Simulation summary

orthorhombic V5B2Ge (Fmmm, orthorhombic)
functional: GGA-PBEsol
remark: doubtful: it relaxed to a cell whose proportions differ from the given one's by over 8%
density of states within about 0.4 eV of the Fermi energy: 0.473 states/eV per atom

trigonal Co4WNb (P-3m1, trigonal), Zr_{Nb} defect, 1 of 6 replaced
functional: HSE
density of states within about 0.4 eV of the Fermi energy: 0.830 states/eV per atom

rhombohedral Sc3CF3 (R-3, rhombohedral)
functional: TM
density of states within about 0.4 eV of the Fermi energy: 0.392 states/eV per atom

tetragonal AlIn2Hf9 (P4/mmm, tetragonal), V_{In}× defect, cell size N_atoms = 24
functional: GGA-PBEsol
density of states within about 0.4 eV of the Fermi energy: 0.875 states/eV per atom

CrRu5 (P-62m)
functional: r²SCAN-L
density of states within about 0.4 eV of the Fermi energy: 0.955 states/eV per atom

La4CuZn (P4/mmm), neutral Cu-on-Zn antisite, 24-atom cell
functional: HSE
density of states within about 0.4 eV of the Fermi energy: 0.924 states/eV per atom

monoclinic Sn4In4Cd (Cm, monoclinic)
functional: OFR2
density of states within about 0.4 eV of the Fermi energy: 0.488 states/eV per atom

rhombohedral NiCo2FeSe6 (R3, rhombohedral)
functional: vdW-DF-C09
density of states within about 0.4 eV of the Fermi energy: 0.755 states/eV per atom

cubic MoHfBa2O6 (Fm-3m, cubic)
functional: OFR2
density of states within about 0.4 eV of the Fermi energy: 0.460 states/eV per atom
spin polarization near the Fermi level: 18.57 %
highest spin moment of any atom: 0.358 Bohr magnetons

trigonal Pd4SeS7 (P3m1, trigonal)
functional: r²SCAN+D3(BJ)
density of states within about 0.4 eV of the Fermi energy: 0.315 states/eV per atom
excess enthalpy over a mechanical mixture of P-3m1 PdSe2 and P-3m1 PdS2: 1.908 meV atom⁻¹

monoclinic Cu2MnO5 (C2/m, monoclinic)
functional: r²SCAN+rVV10
density of states within about 0.4 eV of the Fermi energy: 0.508 states/eV per atom

Co4Ru3Ni (P-4m2)
functional: SOGGA
density of states within about 0.4 eV of the Fermi energy: 1.416 states/eV per atom
spin polarization near the Fermi level: -16.78 %
highest spin moment of any atom: 1.071 Bohr magnetons

tetragonal SnNi6Cr (P4/mmm, tetragonal), Nb_{Cr} defect, 1 of 4 replaced
functional: GGA-PBEsol
density of states within about 0.4 eV of the Fermi energy: 0.888 states/eV per atom
spin polarization near the Fermi level: 36.61 %
total spin magnetic moment of the cell: 6.175 Bohr magnetons
highest spin moment of any atom: 1.839 Bohr magnetons

Nb2GaC MAX phase (P63/mmc), Hf substituting for Nb, 1 in 16
functional: GGA-PBEsol
density of states within about 0.4 eV of the Fermi energy: 0.393 states/eV per atom

hexagonal Zn3Pt2Ge2 (P63/mmc, hexagonal)
functional: r²SCAN+SOC
density of states within about 0.4 eV of the Fermi energy: 0.270 states/eV per atom

tetragonal Ga6AuLa (P4/mmm, tetragonal)
functional: GGA-PBEsol
density of states within about 0.4 eV of the Fermi energy: 0.279 states/eV per atom

hexagonal Al5NiLa3 (P-62m, hexagonal), Sn_{Al} defect (6-fold site), doped with 20% tin
functional: r²SCAN
density of states within about 0.4 eV of the Fermi energy: 0.563 states/eV per atom

orthorhombic Ni2CoRb2S4 (Fmmm, orthorhombic), H_{i}× defect, cell size N_atoms = 36
functional: GGA-PBEsol
density of states within about 0.4 eV of the Fermi energy: 0.342 states/eV per atom
spin polarization near the Fermi level: -46.08 %
total spin magnetic moment of the cell: 2.998 Bohr magnetons
highest spin moment of any atom: 0.868 Bohr magnetons

tetragonal InAgAuPd (I-4m2, tetragonal), Cd_{Pd} defect, doped with 12.5% cadmium
functional: HSE
density of states within about 0.4 eV of the Fermi energy: 0.279 states/eV per atom

monoclinic NiPdFe3Mn (Pm, monoclinic), Co_{Pd} defect, 1 of 6 replaced
functional: r²SCAN+rVV10
density of states within about 0.4 eV of the Fermi energy: 0.664 states/eV per atom
spin polarization near the Fermi level: -59.81 %

cubic InRuNb6 (Pm-3, cubic), Au_{Ru} defect, 1 of 4 replaced
functional: HSE
density of states within about 0.4 eV of the Fermi energy: 0.689 states/eV per atom

trigonal W2TaTi (P-3m1, trigonal), V_{W}× defect (next to 4 Ta, 3 Ti and 1 W), cell size N_atoms = 36
functional: r²SCAN+SOC
density of states within about 0.4 eV of the Fermi energy: 1.024 states/eV per atom

tetragonal Ga2ZnY (P4/mmm, tetragonal), Lu_{Y} defect, 1 of 8 replaced
functional: r²SCAN+SOC
density of states within about 0.4 eV of the Fermi energy: 0.313 states/eV per atom

monoclinic MoNbAs2 (Pc, monoclinic)
functional: HSE
density of states within about 0.4 eV of the Fermi energy: 0.396 states/eV per atom

tetragonal Al2ZnW (I4/mmm, tetragonal), Ge_{Al} defect, 1 of 18 replaced
functional: GGA-PBEsol
density of states within about 0.4 eV of the Fermi energy: 0.171 states/eV per atom

orthorhombic Al6CuCo5 (Cmmm, orthorhombic), Mn_{Co} defect (site 3 of 3), doped with 20% manganese
functional: rVV10
density of states within about 0.4 eV of the Fermi energy: 0.583 states/eV per atom
spin polarization near the Fermi level: 6.47 %
total spin magnetic moment of the cell: 0.501 Bohr magnetons
highest spin moment of any atom: 0.332 Bohr magnetons

monoclinic ZnSc6Se5 (C2/m, monoclinic), V_{Se}× defect (site 1 of 3), cell size N_atoms = 36
functional: r²SCAN
density of states within about 0.4 eV of the Fermi energy: 0.422 states/eV per atom

Zr3Pd4 (R-3), Cu substituting for Pd (site 2 of 3), 1 in 16
functional: r²SCAN+SOC
density of states within about 0.4 eV of the Fermi energy: 0.698 states/eV per atom

tetragonal RuMnNbTi (P4mm, tetragonal), vanadium at the Mn position, 1 of 8 replaced
functional: BEEF-vdW
density of states within about 0.4 eV of the Fermi energy: 0.508 states/eV per atom

rhombohedral Sc8C3NS3 (R-3m, rhombohedral), Hf_{Sc} defect (6-fold site), 1 of 16 replaced
functional: optB88-vdW
density of states within about 0.4 eV of the Fermi energy: 0.364 states/eV per atom

orthorhombic WNb5C2N4 (Imm2, orthorhombic)
functional: HSE
density of states within about 0.4 eV of the Fermi energy: 0.268 states/eV per atom

monoclinic Nb2Ta6CN3 (P2/m, monoclinic), V_{Ta}× defect (site 1 of 3), cell size N_atoms = 24
functional: r²SCAN+D3(BJ)-ATM
density of states within about 0.4 eV of the Fermi energy: 0.389 states/eV per atom